{"compound": "B2H6 adsorbed on bare RuAl(110)", "system": "coverage 1.00 per nm², intact", "method": "r²SCAN+rVV10", "remark": "at best metastable, as a reacted form is lower in r2SCAN+rVV10", "shortest bond from adsorbate B to surface Ru [Å]": 2.15, "shortest bond from adsorbate H to surface Ru [Å]": 1.88, "largest change in B-H bond length on adsorption [Å]": 0.061}
{"compound": "BH adsorbate on Ru(10-15)", "method": "rev-vdW-DF2", "shortest bond from adsorbate B to surface Ru [Å]": 2.13, "shortest bond from adsorbate H to surface Ru [Å]": 1.87, "B-H bond length within the adsorbate [Å]": 1.33}